Compound, System, Theory, Remark, Shortest bond length Hf-O [Å], Longest bond length Hf-O [Å]
"hydroxylated monoclinic HfO2(-111), with 2.3 terminal OH and 2.3 bridging OH per nm²", "surface Hf atom (bonded to 7 O; 1.8 Å below the adsorbate-free surface's top heavy atom) beside reacted CF3COOH (split into C2F3O2 (on Hf) and H (on O)), coverage 0.76 per nm²", r2SCAN+rVV10, other products may be lower, 2.06, 2.27